Calculated properties

According to HSE06 on r2SCAN+rVV10 geometries, a freestanding (010)-oriented nonpolar Pbcn ZrO2 thin film with a thickness of 6 cation layers (indexed on a 5.0 × 5.6 × 5.2 Å cell, with 1 H2O taken up on each face per 26 Å² cell) (remark: not checked against measurements) has an energy of the crystal that it was cut from relative to the bulk monoclinic (P21/c) phase of 112.1 meV per cation.